Computed values

Formula, Symmetry, Case, Method, Remark, E_surf [J/m2]
(1 1 0)-oriented La2NSeF surface, No. 12, 3.8 Å thick layer, DFT-PBEsol, "doubtful: the cells may differ in a second way, such as a distortion that only some of them made, so their differences needn't come from the stated change", 0.87
CsSnF3, Pnma, "(010) surface, 6.8 Å film", PET-MAD-S 1.6 (machine-learned potential), -, 0.25